Within LAK on r2SCAN geometries, an In atom (bonded to 5 O at 2.10 to 2.13 Å) in amorphous In-Ga-Zn oxide (In:Ga:Zn = 3:1:2) (defect-free, quenched sample 4) (remark: such values missed their lab check, which had only other elements; a learned potential made the glass) is found to have a C_Q(¹¹⁵In) of 306 MHz.
An In atom (bonded to 5 O at 2.06 to 2.41 Å) in amorphous In-Ga-Zn oxide (In:Ga:Zn = 10:1:1) (defect-free, quenched sample 2) was studied in LAK on r2SCAN geometries (remark: such values missed their lab check, which had only other elements; a learned potential made the glass), where its C_Q(¹¹⁵In) equals 170 MHz.
Within HSE06 on r2SCAN geometries, an In atom (bonded to 5 O at 2.05 to 2.22 Å) in amorphous In2O3 (defect-free, quenched sample 1) (remark: such values missed their lab check, which had only other elements; a learned potential made the glass) is found to have a C_Q(¹¹⁵In) of 167 MHz.
An In atom (bonded to 6 O at 2.10 to 2.34 Å) in amorphous indium gallium zinc oxide with an atomic ratio of In:Ga:Zn = 1:3:2 (sample 3, generated by quenching, no defect introduced) was studied in LAK on r2SCAN geometries (remark: such values missed their lab check, which had only other elements; a learned potential made the glass), where its C_Q(¹¹⁵In) equals 257 MHz.
Within LAK on r2SCAN geometries, an In atom (bonded to 5 O at 2.06 to 2.23 Å) in amorphous InGaZnO4 with a low mass density of 4.75 g cm⁻³ (sample 2, generated by quenching, no defect introduced) (remark: such values missed their lab check, which had only other elements; a learned potential made the glass) is found to have a C_Q(¹¹⁵In) of -160 MHz.
Within HSE06 on r2SCAN geometries, an In atom (bonded to 5 O; 3.98 Å from the defect) at interstitial H (charge -1; as a hydroxyl; nearest metals In at 2.4 Å, In at 2.5 Å, In at 2.9 Å, Ga at 2.9 Å and Ga at 3.3 Å) in amorphous indium gallium zinc oxide with an atomic ratio of In:Ga:Zn = 3:1:1 (remark: such values missed their lab check, which had only other elements; a learned potential made the glass; metals trap two of the electrons, and in HSE06 such forms are almost never as stable as charge +1) is found to have a C_Q(¹¹⁵In) of -81 MHz.
An In atom (bonded to 6 O; 2.65 Å from the defect) at interstitial H (charge +1; as a hydroxyl; nearest metals Zn at 2.4 Å, In at 2.6 Å, In at 2.7 Å, Zn at 2.8 Å and Ga at 2.9 Å) in amorphous In-Ga-Zn oxide (In:Ga:Zn = 2:2:1) was studied in HSE06 on r2SCAN geometries (remark: such values missed their lab check, which had only other elements; a learned potential made the glass), where its C_Q(¹¹⁵In) equals -259 MHz.
Within LAK on r2SCAN geometries, an In atom (bonded to 5 O; 2.98 Å from the defect) at an O vacancy (charge +2; the missing O was bonded to 2 In and 2 Ga; nearest metals In at 2.2 Å, Ga at 2.2 Å, Ga at 2.3 Å, In at 2.4 Å and In at 3.0 Å) in amorphous In-Ga-Zn oxide (In:Ga:Zn = 3:2:1) (remark: such values missed their lab check, which had only other elements; a learned potential made the glass; includes a lasting rearrangement of the glass; the sign means little, as η is near 1) is found to have a C_Q(¹¹⁵In) of 266 MHz.
An In atom (bonded to 6 O; 3.21 Å from the defect) at interstitial H (charge -1; as H on metal; nearest metals In at 1.9 Å, In at 2.3 Å, Zn at 2.6 Å, Zn at 2.9 Å and In at 3.2 Å) in amorphous indium zinc oxide with an atomic In:Zn ratio of 5:1 was studied in LAK on r2SCAN geometries (remark: such values missed their lab check, which had only other elements; a learned potential made the glass; usually not the lowest form at this charge), where its C_Q(¹¹⁵In) equals -297 MHz.
Within HSE06 on r2SCAN geometries, an In atom (bonded to 6 O at 2.10 to 2.40 Å) in amorphous indium gallium oxide with an atomic In:Ga ratio of 3:1 (sample 4, generated by quenching, no defect introduced) (remark: such values missed their lab check, which had only other elements; a learned potential made the glass; the sign means little, as η is near 1) is found to have a C_Q(¹¹⁵In) of 228 MHz.
An In atom (neighbours O at 2.07, 2.08, 2.28 and 2.40 Å; H at 1.81 Å; nearest metal Ga at 3.05 Å; 1.81 Å from the defect) at an O vacancy holding one H (charge +1; as H on metal; the missing O was bonded to 3 In and 1 Ga; nearest metals In at 1.9 Å, In at 2.5 Å, In at 2.6 Å, Ga at 2.7 Å and Zn at 3.0 Å) in amorphous indium gallium zinc oxide with an atomic ratio of In:Ga:Zn = 1:2:1 was studied in r2SCAN (remark: such values missed their lab check, which had only other elements; a learned potential made the glass; includes a lasting rearrangement of the glass), where its C_Q(¹¹⁵In) equals 248 MHz and its asymmetry parameter of the nuclear quadrupole interaction equals 0.19.
Within r2SCAN, an In atom (bonded to 5 O; to 6 O without the defect; 3.24 Å from the defect) at interstitial H (charge +1; as a hydroxyl; nearest metals Ga at 2.3 Å, Ga at 2.4 Å, Ga at 2.5 Å, In at 3.1 Å and In at 3.2 Å) in amorphous indium gallium oxide with an atomic In:Ga ratio of 1:5 (remark: such values missed their lab check, which had only other elements; a learned potential made the glass) is found to have a C_Q(¹¹⁵In) of 328 MHz and an asymmetry parameter of the nuclear quadrupole interaction of 0.60.